Simulation summary

Al2GeS (I-42d, no. 122) by DFT (r2SCAN) => mean LO phonon frequency ωLO 47 meV
Zr3Ni4Sb2As2 (I-42m) by DFT (r2SCAN) => mean LO phonon frequency ωLO 30 meV